Computed values

| formula | symmetry | case | functional | remark | result |
|---|---|---|---|---|---|
| ZrSiO4 | I41/amd | F on O's site next to interstitial H, charge 0, C1 symmetry, atom: the defect's F, with 1 H, 1 Si, 2 Zr and 4 O as neighbours | r²SCAN | - | Einstein frequency along the stiffest axis (all other atoms fixed) 385 cm⁻¹; single-atom vibrational frequency along the axis of intermediate stiffness with all other atoms frozen 358 cm⁻¹; single-atom vibrational frequency in the softest direction with all other atoms frozen 317 cm⁻¹ |
| indium(III) phosphide (InP) | - | phosphorus–phosphorus complex (P_{In}–P_{In}), charge -2, C1 symmetry, atom: one of the defect's two P, with 3 P as neighbours | r²SCAN | further local modes may be missing | Einstein frequency along the stiffest axis (all other atoms fixed) 383 cm⁻¹; single-atom vibrational frequency along the axis of intermediate stiffness with all other atoms frozen 361 cm⁻¹; single-atom vibrational frequency in the softest direction with all other atoms frozen 254 cm⁻¹ |
| gallium(III) nitride (GaN) | - | fluorine–fluorine complex (F_{i}–F_{i}), charge -2, Cs symmetry, atom: the other of the defect's two F, with 3 Ga as neighbours | r²SCAN | - | Einstein frequency along the stiffest axis (all other atoms fixed) 504 cm⁻¹; single-atom vibrational frequency along the axis of intermediate stiffness with all other atoms frozen 370 cm⁻¹; single-atom vibrational frequency in the softest direction with all other atoms frozen 310 cm⁻¹ |
| silicon (Si) | - | lithium–zinc complex (Li_{i}–Zn_{Si}), charge 0, nearly C3v symmetry, atom: the defect's Li, with 1 Zn and 9 Si as neighbours | r²SCAN | a nearby empty level may soften the modes too much | Einstein frequency along the stiffest axis (all other atoms fixed) 422 cm⁻¹; single-atom vibrational frequency along the axis of intermediate stiffness with all other atoms frozen 385 cm⁻¹; single-atom vibrational frequency in the softest direction with all other atoms frozen 381 cm⁻¹; Einstein frequency along the stiffest axis (all other atoms fixed, 64-site supercell, single k-point) 420 cm⁻¹ |